- YTi2Rh2 intermetallic in I4/mmm, neutral yttrium vacancy, 25 atoms per supercell, pure elements as reference: PET-OMat-S (machine-learned potential) formation energy 3.17 eV
- HfZrMoIr intermetallic in F-43m, neutral hafnium antisite on the iridium site, 32 atoms per supercell, pure elements as reference: r²SCAN formation energy 2.20 eV
- Sc4Pd2CuGa intermetallic in R-3m, aluminum at the gallium position, 1 of 4 replaced: r²SCAN lattice constant a 4.665 Å, lattice constant c 22.87 Å, mean distance from the doped site to its 14 nearest neighbours 3.034 Å, change in volume per atom 0.252 %
- Fe2PdNi6 intermetallic in C2/m, (001) surface plane, 14.3 Å thick: HSE work function 4.11 eV
- Ti2Ru3Ni2Al3 intermetallic in P4mm, (110) surface plane, 4.3 Å thick: HSE density of states within about 0.2 eV of the Fermi level 0.481 states/eV per atom
- In4GaAs3Sb2 in Cm: GGA-PBEsol volume 29.4 Å³/atom
- (100)-oriented Sr4Sb2O surface in I4mm, 7.4 Å thick: GGA-PBEsol surface energy 0.81 J/m2
- (110)-oriented L10 TaIr surface, 8.1 Å thick: DFT-LDA surface energy 3.75 J/m2
- 1T-TiS2 in P-3m1, Se substituting for S, 1 in 18: optB88-vdW (remark: doubtful: it includes the strain energy of another functional's geometry) substitution energy 0.54 eV
- CdTe in Pbca, (010) surface, 18.4 Å film: WC electron affinity 4.05 eV [observed: CdTe (zinc blende, F-43m): electron affinity = 4.3 eV]
- BaAu2SnSe2S2 in C2: GW (G0W0@r²SCAN) calculated band gap 2.04 eV
- magnesium tin mercury telluride MgSn2HgTe4 in P2/m, neutral interstitial lithium, 32 atoms per supercell, pure elements as reference: AM05 (remark: doubtful: it includes the strain energy of another functional's geometry) formation energy -0.87 eV
- zirconium sulfide ZrS in P4/nmm, iron at the zirconium position, 1 of 16 replaced: SCAN+rVV10 (remark: doubtful) net spin moment of the cell 2.499 μB
- magnesium cadmium zinc oxide Mg3Cd3Zn2O8 in Amm2, neutral zinc antisite on the magnesium site (site 2 of 3), 32-site supercell: GGA-PBEsol mean outward shift of the defect site's first shell of neighbours 0.012 Å, largest shift of a host atom 0.041 Å
- Al6C3N2 in R-3m, Se substituting for C (6-fold site), 1 in 12: SevenNet-l3i5 (machine-learned potential) substitution energy 1.98 eV
- TiNb2Ru3 intermetallic in P-3m1, (11-20) surface plane, 6.6 Å thick: HSE12 calculated band gap 0.00 eV
- Si11C in Pmm2, neutral interstitial silicon, 48-site supercell: MS1 calculated widest gap near the Fermi level 0.316 eV, calculated gap between filled and empty levels 0.316 eV
- alpha-cristobalite GeO2 in P4_12_12, selenium at the germanium position, 1 of 8 replaced: HSE calculated widest gap near the Fermi level 4.263 eV, calculated gap between filled and empty levels 4.263 eV [observed: undoped GeO2 (amorphous): optical gap = 5.6 eV (absorption edge, fused glass)]
- La2HFCl4 in C2/m: r²SCAN+D3(BJ) volume 23.5 Å³/atom
- CaScBi2 intermetallic in R-3m, tin at the bismuth position, 1 of 14 replaced: r²SCAN density of states within about 0.4 eV of the Fermi level 0.350 states/eV per atom
- Ni2SiO4 in Fd-3m, manganese at the nickel position, 1 of 8 replaced: HSE calculated widest gap near the Fermi level 3.309 eV, calculated gap between filled and empty levels 3.309 eV, net spin moment of the cell 19 μB, largest spin moment on one atom 4.377 μB
- MgMnSn4 intermetallic in Fmmm: DFT-LDA density of states within about 0.4 eV of the Fermi level 0.630 states/eV per atom, largest spin moment on one atom 2.407 μB
- Sc10Sb3As5Se2 in Pm: r²SCAN+SOC density of states within about 0.4 eV of the Fermi level 0.284 states/eV per atom
- hafnium tantalum carbide HfTa5C6 in C2/m, manganese at the tantalum position (site 3 of 3), 1 of 15 replaced: GGA-PBEsol substitution energy 2.67 eV
- yttrium scandium indium nitride Y2Sc3InN6 in P2/m, neutral scandium antisite on the yttrium site, 24-site supercell: HSE calculated widest gap near the Fermi level 1.609 eV, calculated gap between filled and empty levels 1.609 eV
- Ta2NiRh3 in C2: optPBE-vdW (remark: doubtful: the cell and its end members may not have kept one structure) energy of mixing from TaRh2 and TaNi2 in the Immm structure 1.461 meV/atom
- uranium ruthenium boride URuB4 in Cmmm, (010) surface plane, 9.3 Å thick: PBEsol+SOC density of states within about 0.2 eV of the Fermi level 1.060 states/eV per atom
- (11-20)-oriented RbGeVCl6 surface in P312, 6.5 Å thick: HSE ionization potential 7.02 eV
- TiNbRu2 intermetallic in P4/mmm, tantalum at the niobium position, 1 of 8 replaced: TM (remark: doubtful: the cells may differ in a second way, such as a distortion that only some of them made, so their differences needn't come from the stated change) density of states within about 0.4 eV of the Fermi level 0.742 states/eV per atom
- scandium zirconium aluminum carbide Sc2ZrAlC in P4/mmm: GGA-PBEsol density of states within about 0.4 eV of the Fermi level 0.399 states/eV per atom
- Na3Fe3Se6H2O22 in P1, closely spaced dopants: LDA+U (remark: doubtful: it includes the strain energy of another functional's geometry) interaction energy of the pair (negative for attraction) -0.528 eV
- Li2SiO3 in Cmc2_1, aluminum at the silicon position, 1 of 6 replaced: WC net spin moment of the cell 1 μB, largest spin moment on one atom 0.223 μB